Simulation summary

According to HSE, the (101) surface of Ti2Fe2RhIrAl2 in P-4m2 (ending in 2 Ti over RhIr, from the bulk band edges) has an ionization energy of 3.33 eV.
At the HSE level, the CaFe4O6(001) surface in #63 (top layer a half-occupied layer of O, then Fe, from the bulk band edges) shows an ionization energy of 4.72 eV.
At the r²SCAN level, the Sr2CoN2(101) surface in #139 (top layer Sr, then N, from the bulk band edges) shows an ionization energy of 2.17 eV.
At the HSE level, the LaCoSeO6(10-10) surface in #149 (top layer Co, then 2 O, from the bulk band edges) shows an ionization energy of 7.56 eV.
At the r²SCAN level, the AgHg2GaS4(110) surface in #121 (top layer S, then 2 Hg, from the bulk band edges) shows an ionization energy of 6.01 eV.
According to r2SCAN+rVV10, the PbF4(001) surface in #139 (top layer F, then PbF2, from the bulk band edges) has an ionization energy of 11.28 eV.
At the r2SCAN+rVV10 level, the chalcostibite CuSbS2(102) surface in #62 (top layer S, then 2 Cu, from the bulk band edges) shows an ionization energy of 5.01 eV. As measured, CuSbS2 (Pnma) has an ionisation energy of 4.98 eV (XPS).
At the r2SCAN+U level, the (10-14) surface of InCrF6 in R-3 (ending in F over F and InCrF2, from the bulk band edges) shows an ionization energy of 9.04 eV.
At the r²SCAN level, the (100) surface of Ruddlesden-Popper Ba2SnO4 in I4/mmm (ending in Ba2SnO4 over Ba2SnO4, from the bulk band edges) shows an ionization energy of 4.62 eV.
According to HSE, the MgHg3Te4(100) surface in #31 (top layer Hg2Te2, then MgHgTe2, from the bulk band edges) has an ionization energy of 5.46 eV.
At the r2SCAN+rVV10 level, the PtP2S6(001) surface in #5 (top layer 3 S, then P, from the bulk band edges) shows an ionization energy of 6.37 eV.
At the r2SCAN+rVV10 level, the (01-12) surface of K4CdCl6 in R-3c (ending in half a plane of K over Cl, from the bulk band edges) shows an ionization energy of 5.38 eV.